{"formula": "Ta8Nb3", "sg": "C2/m", "case": "-3% biaxial strain in the (001) plane", "xc": "r²SCAN", "d_max from Nb to its first coordination shell [angstrom]": 2.937, "strain perpendicular to the (001) plane [%]": 3.621}
{"formula": "BeCu2GeSe4", "sg": "Ama2", "xc": "r²SCAN", "remark": "doubtful: it includes the strain energy of another functional's geometry", "E_f [eV atom⁻¹]": -0.4}
{"formula": "Mo3Si2", "sg": "P4/mbm, #127", "xc": "HSE06", "mean atomic volume [Å^3/atom]": 14}
{"formula": "Li2CdSiS2Se2", "sg": "Cc", "case": "+1.5% biaxial strain in the (001) plane", "xc": "TASK", "computed electronic band gap [eV]": 3.3}
{"formula": "CoCuPt2", "sg": "P4/mmm, #123", "xc": "BEEF-vdW", "density of states within about 0.2 eV of the Fermi energy [states/eV per atom]": 0.787, "average Fermi velocity [10⁵ m/s]": 4.042, "spin polarisation near the Fermi level [%]": -49.98, "Hill-averaged shear modulus G_H [GPa]": 81.87, "polycrystalline Young's modulus (Hill) [GPa]": 214.0, "C11 [GPa]": 331.7}
{"formula": "In2Ni3Pd2", "sg": "C2/m, #12", "xc": "HSE06", "mean atomic volume [Å^3/atom]": 14}
{"formula": "Ba3Cl2O5Tb2", "sg": "I4/mmm, #139", "case": "biaxially strained by +2.4% in the (110) plane, cell otherwise fixed", "xc": "HSEsol", "remark": "doubtful: the k-points may have missed a band edge, or a crossing of bands", "computed electronic band gap [eV]": 3.6}
{"formula": "C18H8N4O2", "sg": "C2/m", "case": "at 6 GPa", "xc": "r2SCAN+D4", "directionally averaged hole effective mass (harmonic mean) [m_0]": 1.537}
{"formula": "Mg3MnO4", "sg": "Pmmm, #47", "case": "biaxially strained by +1.6% in the (010) plane, cell otherwise fixed", "xc": "r²SCAN", "magnetization M [μ_B/atom]": 0.0}
{"formula": "CGa2Nb6", "sg": "I4/mmm, #139", "xc": "LDA", "mean atomic volume [Å^3/atom]": 16}
{"formula": "ordered MgSnP1.5As0.5", "sg": "C2, #5", "xc": "PBEsol", "lowest Γ-point phonon frequency excluding acoustic modes (imaginary reported as negative) [cm⁻¹]": 73.02}
{"formula": "CoIr2Si4", "sg": "C2/m, #12", "xc": "SevenNet-l3i5 (machine-learned potential)", "E_f [eV atom⁻¹]": -0.5}